formula & system & method & remark & result \\
\hline
amorphous In-Ga oxide (In:Ga = 1:2) & O atom (of a hydroxyl; neighbours Ga at 1.92 Å (which has 5 O), In at 2.10 Å (5 O); H at 0.971 Å; 0.97 Å from the defect) at interstitial H (charge +1; as a hydroxyl; nearest metals Ga at 2.4 Å, In at 2.6 Å, Ga at 3.1 Å, Ga at 3.2 Å and In at 3.2 Å), 1 eV broadening, energy scale calibrated to ZnO's measured peak & LAK with a full core hole on r²SCAN geometries & not checked against measurements; a learned potential made the glass; includes a lasting rearrangement of the glass & O K-edge XAS cross section at the maximum of the sole peak 1.85 Mb \\
amorphous In-Ga oxide (In:Ga = 1:5) & O atom (neighbours Ga at 1.86 Å (which has 4 O), Ga at 1.87 Å (5 O), Ga at 2.09 Å (5 O)), defect-free, quenched sample 3, 1 eV broadening, energy scale calibrated to ZnO's measured peak & r²SCAN with a full core hole & not checked against measurements; a learned potential made the glass & X-ray absorption cross-section σ at O K-edge peak 1 of 2 1.42 Mb; cross section at the 2nd of 2 maxima in the O K-edge NEXAFS 0.94 Mb \\
amorphous gallium-zinc oxide (1:2 Ga:Zn) & O atom (neighbours Ga at 1.86 Å (which has 4 O), Ga at 1.88 Å (4 O), Zn at 2.02 Å (4 O); 3.78 Å from the defect) at an O vacancy (charge 0; the missing O was bonded to 1 Ga and 2 Zn; nearest metals Zn at 1.4 Å, Ga at 1.5 Å, Zn at 2.2 Å, Ga at 3.2 Å and Ga at 3.5 Å), 1 eV smearing, energy calibration from the experimental ZnO peak position & r²SCAN with a full core hole & not checked against measurements; a learned potential made the glass & X-ray absorption cross-section σ at O K-edge peak 1 of 2 1.25 Mb; cross section at the 2nd of 2 maxima in the O K-edge NEXAFS 0.39 Mb \\
amorphous InGaZnO4 of low density (5.53 g/cm³) & O atom (neighbours In at 2.09 Å (which has 5 O), In at 2.14 Å (4 O), In at 2.21 Å (5 O), In at 2.21 Å (6 O)), defect-free, quenched sample 7, 1 eV broadening, energy scale calibrated to ZnO's measured peak & LAK with a full core hole on r²SCAN geometries & not checked against measurements; a learned potential made the glass & X-ray absorption cross-section σ at O K-edge peak 1 of 3 1.04 Mb; cross section at the 2nd of 3 maxima in the O K-edge NEXAFS 0.72 Mb; maximum cross-section of the 3rd of 3 peaks in the O K-edge absorption spectrum 0.61 Mb \\
amorphous indium-gallium oxide (2:1 In:Ga) & O atom (neighbours Ga at 1.82 Å (which has 5 O), Ga at 1.91 Å (6 O), In at 2.15 Å (6 O)), defect-free quenched configuration #3, spectral broadening 1 eV, measured ZnO peak used as the energy calibration standard & LAK with a full core hole on r²SCAN geometries & not checked against measurements; a learned potential made the glass & X-ray absorption cross-section σ at O K-edge peak 1 of 2 0.93 Mb; cross section at the 2nd of 2 maxima in the O K-edge NEXAFS 0.85 Mb \\
amorphous In-Ga-Zn oxide (In:Ga:Zn = 2:1:3) & O atom (neighbours Ga at 1.91 Å (which has 4 O), Zn at 1.96 Å (4 O), Zn at 2.04 Å (4 O), Zn at 2.07 Å (4 O); 2.21 Å from the defect) at an O vacancy (charge +2; the missing O was bonded to 2 Ga and 2 Zn; nearest metals Ga at 2.1 Å, Zn at 2.2 Å, Zn at 2.4 Å, Ga at 2.4 Å and Zn at 3.2 Å), 1 eV broadening, energy scale calibrated to ZnO's measured peak & LAK with a full core hole on r²SCAN geometries & not checked against measurements; a learned potential made the glass & X-ray absorption cross-section σ at O K-edge peak 1 of 3 1.09 Mb; cross section at the 2nd of 3 maxima in the O K-edge NEXAFS 0.63 Mb; maximum cross-section of the 3rd of 3 peaks in the O K-edge absorption spectrum 0.57 Mb \\